At the DFT (r2SCAN) level, LaZn2Ga2 (I4/mmm) (spin-orbit: if heavy) shows an electrical resistivity due to phonon scattering at room temperature in the direction of highest conductivity (r²SCAN plus any spin-orbit coupling correction) of 13.08 μΩ·cm, a maximum-to-minimum directional resistivity ratio from r2SCAN with any spin-orbit coupling correction of 1.17, a ρph(77 K) from Ziman's formula (r2SCAN, with any SOC correction) of 2.51 μΩ·cm, a phonon-limited TCR at room temperature (r2SCAN, including any SOC correction) of 0.353 % per K, a Drude relaxation time at room temperature (r2SCAN, with any spin-orbit correction) of 13.4 fs and a r²SCAN intraband plasma frequency with spin-orbit coupling correction, if any of 5.16 eV.
At the TASK level, LuCuO2 (P42/mmc) shows a calculated TASK lowest direct band gap minus fundamental band gap of 0.06 eV.
According to DFT (r2SCAN), the Nb₄As₃N (202̄1) surface (P6₃/mmc) has a surface energy γ of 1.85 J/m².
At the DFT (r2SCAN) level, the magnesium iridium germanide Mg₂Ir₃Ge₅ (I4̄3m) shows a mean atomic volume of 16.8 A^3/atom.
At the phonons alone in r2SCAN, at 300 K level, the sodium calcium silicide Na₂CaSi₄ (R3̄m) shows a mean free path of conduction electrons at room temperature with the r2SCAN meta-GGA of 21.1 nm.
According to r2SCAN+rVV10, CuSbTe (C2/m) has a mean atomic volume of 27.9 A^3/atom.
At the DFT (r2SCAN) level, HfTa2ReOsB2 (Amm2) shows a ρ_calc of 16.63 g/cm³, an E_coh of 7.90 eV atom⁻¹ and a DOS at the Fermi level of 0.242 per eV per atom.
At the DFT (r2SCAN) level, Si13As9 (P2/m) shows a formation energy per atom of -0.07 eV atom⁻¹.